Computed values

We ran DFT-HSE06 on the tetragonal MgH₂ (001) surface (9.0 Å thick film) and found that its E_vac − E_VBM is 6.18 eV. In the lab, La2O3 (C-form, Ia-3) shows an optical gap of 5.6 eV (film, onset of strong absorption, UV absorption edge). We ran HSE06@PBE on the (0001) surface of hexagonal La2O3 (P-3m1) (6.0 Å film) and found that its calculated minimum direct band gap is 5.516 eV. When the GaAlS₃ (010) surface (Cm) (5.4 Å thick film) is calculated with DFT-PBEsol, the average nearest-neighbor distance is 2.243 Å, the separation of the film's two opposite outermost atomic planes is 6.359 Å and the minimum interatomic distance is 2.179 Å. When the SiGe (010) surface (Ama2) (film thickness: 11.1 Å, termination: H) is calculated with PBE0@PBE, the CBM depth below vacuum is 3.08 eV. We ran DFT-r2SCAN on the point defect N_Se in In₄SeS₃ (Pm) (substitution level 1/4) and found that its a is 4.632 Å, its length of lattice vector b is 3.971 Å, its c-axis lattice parameter is 10.72 Å, its doped-site bond distance d_avg, averaged over the 3 nearest neighbours is 2.120 Å and its lattice volume change on a per-atom basis is -3.852 %. When the Sc₂BiO₄Br (101) surface (P4/mmm) (3.6 Å thick film) is calculated with HSEsol, the E_vac − E_VBM is 6.49 eV. When the PdNiGeSi (100) surface (Pmn2₁) (7.0 Å thick film) is calculated with DFT-PBE, the average nearest-neighbor distance is 2.342 Å, the separation of the film's two opposite outermost atomic planes is 5.232 Å and the minimum interatomic distance is 2.276 Å. When the point defect Mn_Ni in CoNiSi₄ (P4/mmm) (substitution level 1/4) is calculated with DFT-PBE, the a is 3.806 Å, the c-axis lattice parameter is 5.400 Å, the doped-site bond distance d_avg, averaged over the 8 nearest neighbours is 2.327 Å and the lattice volume change on a per-atom basis is 0.339 %. We ran DFT (LDA) on a (100)-oriented slab of TiIrO₄ (approximately 10 Å in thickness, {110}-oriented in the parent tetragonal frame, sulfur in place of the outermost oxygen) and found that its average nearest-neighbor distance is 1.983 Å, its thickness excluding van der Waals radii is 10.01 Å and its nearest-neighbour distance from a substitution site to the rest of the slab is 2.384 Å. We ran DFT-PBEsol on the (11-20) surface of RhCo (R-3m) (9.1 Å film) and found that its magnetic moment is 1.18 μB per atom. We ran PBE+D3(BJ) on vanadium on the Mo site in W₂MoS₆ (P1) (substitution level 1/4) (remark: doubtful: the k-points may have missed a band edge, or a crossing of bands) and found that its calculated largest energy gap near the Fermi level is 0.860 eV and its calculated occupied-unoccupied gap is 0.000 eV. When the (010) surface of W2GeSi3 (Amm2) (9.2 Å film) is calculated with DFT-PBE, the specific surface energy is 2.05 J/m². We ran PET-OMat-S (machine-learned potential) on PdPt₇Se₈ (Pm) and found that its B0 is 113 GPa. We ran SevenNet-0 (machine-learned potential) on In substituting for Al (next to 8 Al, 2 Nb and 2 Ta) in TaNbAl6 (C2/m) (1 in 36) and found that its substitutional energy is 1.02 eV. When the Pb₂SnSe₃ (112̄0) surface (P3̄m1) (8.5 Å thick film) is calculated with RPBE, the E_vac − E_VBM is 4.30 eV. We ran DFT-r2SCAN on NbSiC₂ (P3m1) and found that its a is 3.224 Å and its c-axis lattice parameter is 10.93 Å.